Simulation summary

transition-state theory on optB88-vdW//r2SCAN+rVV10 run on clean Mo(110) surface, reaction Mo(CO)6 → Mo(CO)5* + CO* at a full inhibitor layer of trimethoxy(phenyl)silane (bound by SiPh(OMe)3 → SiC9H13O3* + ½ H2; 1.3 per nm²), surface cell area 1.54 nm², p = 10 Pa (remark: not checked against measurements; from a constrained structure, not a true saddle; with estimated vibrations) finished: common logarithm of the net per-site reaction rate in s⁻¹ at 150 °C, competition from other reactions ignored = 4.2, common logarithm of the net per-site reaction rate in s⁻¹ at 250 °C, competition from other reactions ignored = 4.2, common logarithm of the net per-site reaction rate in s⁻¹ at 350 °C, competition from other reactions ignored = 4.1
transition-state theory on optB88-vdW//r2SCAN+rVV10 run on methylated amorphous SiO2 (a model of SiOCH), with 2.8 Si-CH3 and 1.4 OH per nm², carrying the product of O-H* + Ru(EtCp)2 → O-Ru(EtCp)* + EtCpH, reaction Ru(EtCp)* + H2 → RuH(EtCp)* + H* (with that H on an atom that held the fragment), surface cell area 1.45 nm², p = 10 Pa (remark: not checked against measurements; one patch of a glass that a learned potential made; the precursor's own reaction is doubtful; the product can fall back, so it assumes a further step that takes 1 s; the slab may have a lower form) finished: common logarithm of the net per-site reaction rate in s⁻¹ at 150 °C, competition from other reactions ignored = -17.9, common logarithm of the net per-site reaction rate in s⁻¹ at 250 °C, competition from other reactions ignored = -16.4, common logarithm of the net per-site reaction rate in s⁻¹ at 350 °C, competition from other reactions ignored = -15.4, common logarithm of the net per-site reaction rate in s⁻¹ at 450 °C, competition from other reactions ignored = -14.7
transition-state theory on r2SCAN+rVV10 run on clean W(110) surface, reaction [C2H3O2]* + AlMe3 → Me* + [C2H3O2]AlMe2* (AlMe3 = trimethylaluminium) at a full inhibitor layer of acetic acid (bound by AcOH → C2H3O2* + ½ H2; 7.4 per nm²), less one molecule per cell,, surface cell area 1.48 nm², p = 10 Pa (remark: not checked against measurements; from a constrained structure, not a true saddle; the final products' energy is unknown; with estimated vibrations) finished: common logarithm of the net per-site reaction rate in s⁻¹ at 150 °C, competition from other reactions ignored = -27.8, common logarithm of the net per-site reaction rate in s⁻¹ at 250 °C, competition from other reactions ignored = -22.9, common logarithm of the net per-site reaction rate in s⁻¹ at 350 °C, competition from other reactions ignored = -19.5
transition-state theory on optB88-vdW//r2SCAN+rVV10 run on clean Cu(111) surface, reaction Hf(NEtMe)4 → C12H31HfN4* + H* (by C-H scission; Hf(NEtMe)4 = tetrakis(ethylmethylamido)hafnium) at a full inhibitor layer of acetylacetone (enol) (bound by Hacac → C5H7O2* + ½ H2; 2.7 per nm²), less one molecule per cell,, surface cell area 1.48 nm², p = 10 Pa (remark: not checked against measurements; a product has no bond to the surface, and might desorb; assumes that the H is carried off; from a constrained structure, not a true saddle; the inhibitors move aside, over an unknown barrier; with estimated vibrations) finished: common logarithm of the net per-site reaction rate in s⁻¹ at 150 °C, competition from other reactions ignored = -0.2, common logarithm of the net per-site reaction rate in s⁻¹ at 250 °C, competition from other reactions ignored = -0.9, common logarithm of the net per-site reaction rate in s⁻¹ at 350 °C, competition from other reactions ignored = -1.4
transition-state theory on r2SCAN+rVV10 run on clean Ru(0001) surface, reaction RuO4 → RuO3* + O* at a full inhibitor layer of hexanethiol (bound by HexSH → C6H13S* + ½ H2; 5.7 per nm²), surface cell area 1.57 nm², p = 10 Pa (remark: not checked against measurements; each molecule is taken to wait as the bound ion; from a constrained structure, not a true saddle; other bonds change too; the adsorbed precursor is ionized, so this holds only at about one per cell; the inhibitors move aside, over an unknown barrier; the top may be a constrained point on the way into the layer; with estimated vibrations) finished: common logarithm of the net per-site reaction rate in s⁻¹ at 150 °C, competition from other reactions ignored = 0.6, common logarithm of the net per-site reaction rate in s⁻¹ at 250 °C, competition from other reactions ignored = 1.4, common logarithm of the net per-site reaction rate in s⁻¹ at 350 °C, competition from other reactions ignored = 1.3
transition-state theory on optB88-vdW//r2SCAN+rVV10 run on amorphous Si₃N₄ surface with 4.3 NH₂ nm⁻² and 4.3 NH nm⁻², reaction N-H* + WF6 → N-WF5* + HF, surface cell area 1.16 nm², p = 10 Pa (remark: r2SCAN+rVV10 missed its lab check on sticking probabilities; its edge-sharing tetrahedra may be unusually reactive; one patch of a glass that a learned potential made; the adsorbed molecule has a nearly broken bond; the saddle may be that of another motion; the slab has a lower form) finished: common logarithm of the net per-site reaction rate in s⁻¹ at 150 °C, competition from other reactions ignored = 4.2, common logarithm of the net per-site reaction rate in s⁻¹ at 250 °C, competition from other reactions ignored = 4.1, common logarithm of the net per-site reaction rate in s⁻¹ at 350 °C, competition from other reactions ignored = 3.9, common logarithm of the net per-site reaction rate in s⁻¹ at 450 °C, competition from other reactions ignored = 3.7
transition-state theory on optB88-vdW//r2SCAN+rVV10 run on OH-terminated amorphous HfO₂ (6.7 OH nm⁻²), reaction EtSH → SEt* + H* (by S-H scission; EtSH = ethanethiol), surface cell area 1.19 nm², p = 10 Pa (remark: r2SCAN+rVV10 missed its lab check on sticking probabilities; one patch of a glass that a learned potential made; other bonds change too; the product can fall back, so it assumes a further step that takes 1 s; with estimated vibrations) finished: common logarithm of the net per-site reaction rate in s⁻¹ at 150 °C, competition from other reactions ignored = -4.3, common logarithm of the net per-site reaction rate in s⁻¹ at 250 °C, competition from other reactions ignored = -6.0, common logarithm of the net per-site reaction rate in s⁻¹ at 350 °C, competition from other reactions ignored = -7.2, common logarithm of the net per-site reaction rate in s⁻¹ at 450 °C, competition from other reactions ignored = -8.0
transition-state theory on r2SCAN+rVV10 run on clean TiN(100) surface, reaction Mo(PhEt)2 → C16H19Mo* + H* (by C-H scission, on the surface's metal atoms; Mo(PhEt)2 = bis(ethylbenzene)molybdenum) at a full inhibitor layer of butanethiol (bound by BuSH → C4H9S* + ½ H2; 5.6 per nm²), less one molecule per cell,, surface cell area 1.78 nm², p = 10 Pa (remark: not checked against measurements; a structure isn't fully relaxed; from a constrained structure, not a true saddle; its electronic state is in doubt; the final products' energy is unknown; the reference layer relaxed to a lower form; with estimated vibrations) finished: common logarithm of the net per-site reaction rate in s⁻¹ at 150 °C, competition from other reactions ignored = -34.5, common logarithm of the net per-site reaction rate in s⁻¹ at 250 °C, competition from other reactions ignored = -28.2, common logarithm of the net per-site reaction rate in s⁻¹ at 350 °C, competition from other reactions ignored = -24.0
transition-state theory on optB88-vdW//r2SCAN+rVV10 run on OH-terminated amorphous Al₂O₃ (7.2 OH nm⁻²), reaction O-H* + Mo(PhEt)2 → O-Mo(PhEt)(PhEt·H)* (Mo(PhEt)2 = bis(ethylbenzene)molybdenum) at a full inhibitor layer of aniline (bound by aniline + OH* → C6H6N* + H2O; 4.5 per nm²), surface cell area 1.11 nm², p = 10 Pa (remark: not checked against measurements; a structure isn't fully relaxed; a surface atom is drawn up, over an unknown barrier; crowded by its periodic images; from a constrained structure, not a true saddle; one patch of a glass that a learned potential made; the final products' energy is unknown; the slab has a lower form; with estimated vibrations) finished: common logarithm of the net per-site reaction rate in s⁻¹ at 150 °C, competition from other reactions ignored = -103.7, common logarithm of the net per-site reaction rate in s⁻¹ at 250 °C, competition from other reactions ignored = -84.3, common logarithm of the net per-site reaction rate in s⁻¹ at 350 °C, competition from other reactions ignored = -71.2